Simulation summary

compound; case; method; remark; result
free-standing Hf0.5Zr0.5O2 slab (parent phase: polar orthorhombic Pca21, orientation: (101), cation layers: 4); polar axis c, Hf and Zr in alternate planes, with 3 H2O taken up on each face and 1 × (H⁺ taken off on the positive face and H⁺ added on the negative face) per 37 Å² cell; one-shot HSE06 on r²SCAN+rVV10 orbitals and geometries; "not checked against measurements; sensitive to the arrangement of H; the k-mesh can miss a band edge"; "electron affinity of the P+ face measured from the bulk E_C 1.83 eV; electron affinity (EA) based on the bulk conduction band edge, on the face with negative polarisation charge 0.70 eV"
freestanding (-111)-oriented monoclinic ZrO2 (P21/c) thin film with a thickness of 2 cation layers; in-plane lattice relaxed, with areas as cut, bare; r²SCAN+rVV10; "not checked against measurements; the k-mesh can miss a band edge"; electron affinity (EA) based on the bulk conduction band edge, averaged over the top and bottom surfaces 2.98 eV
freestanding (100)-oriented monoclinic HfO2 (P21/c) thin film with a thickness of 6 cation layers; with 2 HF taken up on each face per 27 Å² cell; r²SCAN+rVV10; "not checked against measurements; sensitive to the arrangement of H; the k-mesh can miss a band edge"; electron affinity (EA) based on the bulk conduction band edge, averaged over the top and bottom surfaces 3.41 eV
a free-standing (210) film of 5 cation layers cut from brookite (Pbca) TiO2; indexed on a 9.2 × 5.4 × 5.1 Å cell, bare; r²SCAN+rVV10; "not checked against measurements; the k-mesh can miss a band edge"; electron affinity (EA) based on the bulk conduction band edge, averaged over the top and bottom surfaces 4.82 eV